Calculated properties

GaN, pair made of a Be dopant on a Ga site and a P dopant on a N site, spin-1/2 center with charge 0, near-Cs symmetry by HSE06 hybrid DFT -> net spin on all the Be atoms 0.07 electrons, net spin on all the Ga atoms 0.05 electrons, net spin on all the N atoms 0.40 electrons, net spin on all the P atoms 0.48 electrons
diamond (C), pair made of Be on a lattice site and H at an interstitial site, spin-1/2 center with charge 0, near-Cs symmetry by DD-PBE0 on HSE06 geometries (remark: probably depends on the cell's size) -> net spin on all the Be atoms 0.07 electrons, net spin on all the C atoms 0.90 electrons, net spin on all the H atoms 0.03 electrons